First-principles data

Calculations on a Se-on-Zn antisite defect (SeZn) in defect chalcopyrite ZnAl$_2$Se$_4$ with HSE06 hybrid DFT (remark: further charges may be stable) yield a (+/2+) level relative to the valence band maximum of 0.26 eV, a (+/2+) level's depth below the conduction band minimum of 3.04 eV, a (0/+) level relative to the valence band maximum of 0.73 eV, a (0/+) level's depth below the conduction band minimum of 2.56 eV, a (2−/0) level relative to the valence band maximum of 2.06 eV and a (2−/0) level's depth below the conduction band minimum of 1.24 eV.
With r2SCAN meta-GGA, we obtain for Zr$_3$WN$_6$(110) [Cmc2$_1$] (N termination above ZrN) a mean in-plane tensile surface stress of 1.2 N/m.
Calculations on interstitial F (F$_{\mathrm{i}}$) in CaF$_2$ [Fm$\bar{3}$m] with r2SCAN meta-GGA yield a (−/0) level relative to the valence band maximum of 1.01 eV.
Calculations on the Al_Mg defect in Cu2MgSiTe3S [Cm] (growth conditions most conducive to defect formation) with r²SCAN+rVV10 with HSE06 band edges yield a formation energy ΔE$_f$ with the Fermi level at the center of the bandgap of 0.66 eV.
With HSE06 hybrid DFT, we obtain for KPr(SO$_4$)$_2$(001) [P$\bar{1}$] (O termination above SO and O, from the bulk band edges) (remark: 4f levels left out) an electron affinity (EA) of 2.0 eV.
With HSE06 hybrid DFT, we obtain for Ca$_6$ZrSe$_8$(110) [Fm$\bar{3}$m] (a half-occupied layer of Se termination above a half-occupied layer of Ca, a half-occupied layer of Se and Ca$_2$ZrSe$_4$, from the bulk band edges) an ionization energy of 5.4 eV.
Calculations on U$_2$O$_2$Te(101) [I4/mmm] (U termination above O) with r2SCAN meta-GGA yield a surface energy of 0.8 J m-2.
With r²SCAN with HSE06 band edges, we obtain for an Al-for-Mg substitution (AlMg) in Mg$_2$GeO$_4$ [Pnma] (site 4c at 0.22 0.25 0.49, in the growth that favours it most) (remark: further charges may be stable) a formation energy ΔE$_f$ with the Fermi level at the center of the bandgap of -0.08 eV.
Calculations on a neutral N vacancy defect (VN) in Ga$_3$AlN$_4$ [Cm] (site 2a at 0.44 0 0.77, N-rich) with r2SCAN meta-GGA yield an E$_f$ (unrelaxed) of 4.37 eV and a Δμ$_{tot}$ of 1 μ_B.
With r2SCAN meta-GGA, we obtain for BaAgZn(10$\bar{1}$1) [P$\bar{6}$m2] (Ag termination above Ba) a work function φ of 2.7 eV.
With HSE06 hybrid DFT, we obtain for C$_4$H$_4$ILiO$_5$ [P2$_1$/c] a computed monolayer band gap of 3.85 eV.
Calculations on Gd on Ge's site in α-GeTe [R3m] with r²SCAN+rVV10 with HSE06 band edges (remark: 4f levels left out) yield a (0/+) level relative to the valence band maximum of 0.72 eV and a (0/+) level's depth below the conduction band minimum of 0.00 eV.
Calculations on BaBi$_2$B$_4$O$_{10}$(010) [P2$_1$/c] (O (out of BaBO$_2$) termination above a half-occupied layer of O, O, BaBO (out of BaBO$_2$) and B) with r2SCAN meta-GGA yield an outward relaxation of surface O atoms relative to the slab center of 0.00 Å.
Calculations on Mn(H$_2$PO$_4$)$_2$·2H$_2$O(100) [P2$_1$/c] (a half-occupied layer of O termination above H, from the bulk band edges) with HSE06 hybrid DFT yield an electron affinity (EA) of 2.1 eV.
Calculations on BaGa$_2$Sb$_2$(100) [Pnma] (GaSb termination above Sb and, on the other side, Sb termination above Ga) with r²SCAN+rVV10 yield an average surface energy of 0.58 J m-2 and a mean direction-averaged surface stress (tensile positive) of 0.6 N/m.
Calculations on Sb on Sn's site next to a vacancy of Sn in rutile SnO2 [P42/mnm] with HSE06 hybrid DFT (remark: Sb_Sn–v_Sn can rearrange into a lower defect; shallow levels aren't counted) yield a lowest stable charge state q$_{min}$ of -3 e.